DFT results

Q: What does DFT-PBEsol give for stannite Cu2CdGeSe4 (I-42m) (+1.6% uniaxial strain along [100], other dimensions held)?
A: The wavenumber of the lowest-lying optical phonon at the Brillouin zone centre (negative if imaginary) is 45.66 cm-1.